r2SCAN + SOC predicts that electrons in Ba2DySbO6 (space group Fm-3m) has a maximum S²σ/τ at room temperature for abs(S) ≥ 100 μV/K of 2.6 ×10¹⁰ W/(m K² s) and a maximum S²σ/τ at 600 K for abs(S) ≥ 100 μV/K of 22 ×10¹⁰ W/(m K² s).

r2SCAN gives In3AlN4 (space group Cm) (at 600 K) a phonon thermal conductivity of 24 W/(m·K), a lattice thermal conductivity without isotope scattering of 24 W/(m·K), a lattice thermal conductivity κL for 100 nm grains of 12 W/(m·K), a thermal diffusivity due to phonons of 8.8 mm²/s, a ρc_v of 2.69 MJ/(m³ K) and an anharmonic phonon line width in % of frequency (heat-capacity-weighted average) of 0.97.

r2SCAN + SOC predicts that TlPrTe2 (space group R-3m) (remark: The undoped crystal's own electrons and holes change the coefficient by 10 μV/K or more up to 10¹⁸ per cm³ at 900 K, and the second set's often at heavier doping and lower temperature too. Those values hang on the gap, and on giving electrons and holes the same relaxation time. r2SCAN usually makes a gap too narrow. In the DFT code and without spin-orbit coupling, HSE06 gives these bands a gap of 0.95 eV) has an intrinsic σ/τ along the a axis at 600 K of 0.012 ×10¹⁸ per Ω m s, an intrinsic σ/τ along the a axis at 900 K of 0.18 ×10¹⁸ per Ω m s, a c-axis electrical conductivity per relaxation time σ/τ of the undoped material at 600 K of 0.0084 ×10¹⁸ per Ω m s and a c-axis electrical conductivity per relaxation time σ/τ of the undoped material at 900 K of 0.12 ×10¹⁸ per Ω m s.

r2SCAN + SOC predicts that CuMg14AlO16 (space group Pmmm) (remark: The undoped crystal's own electrons and holes change the coefficient by 10 μV/K or more up to 10¹⁸ per cm³ at 900 K, and the second set's often at heavier doping and lower temperature too. Those values hang on the gap, and on giving electrons and holes the same relaxation time. r2SCAN usually makes a gap too narrow. HSE06 gives these bands a gap of 2.64 eV) has an intrinsic σ/τ along the a axis at 900 K of 0.0065 ×10¹⁸ per Ω m s, an intrinsic b-axis conductivity per unit relaxation time (σb/τ) at T = 900 K of 0.0049 ×10¹⁸ per Ω m s and a c-axis electrical conductivity per relaxation time σ/τ of the undoped material at 900 K of 0.0046 ×10¹⁸ per Ω m s.